{"compound": "Co4Ni5", "space_group": "I4/mmm", "method": "DFT (r2SCAN)", "total magnetic moment per atom [μB per atom]": 1.2}
{"compound": "LiYbS2", "space_group": "R-3m", "method": "DFT (r2SCAN)", "remark": "4f levels left out", "theoretical lowest direct bandgap [eV]": 3.623}
{"compound": "BiNS2F6", "space_group": "Cmmm", "method": "rev-vdW-DF2", "m_e* [m_e]": 1.69}
{"compound": "AlAgSiS₄", "space_group": "#82", "method": "hybrid DFT (HSE06)", "formation enthalpy [eV/atom]": -0.8}